First-principles data

According to r2SCAN meta-GGA, A15 Nb3Sb has a density of 9.03 g/cm³, an energy above competing phases of -157 meV/atom, a cohesive energy of 5.82 eV/atom and a states at Fermi level of 0.33 per eV per atom. When it is measured, the density is 9.126 g/cm³ (β-W).

At the r2SCAN meta-GGA level, orthorhombic CaRuB4 (space group No. 65) shows a density of 5.04 g/cm³, an energy above competing phases of 31 meV/atom, a cohesive energy of 5.96 eV/atom and a states at Fermi level of 0.30 per eV per atom.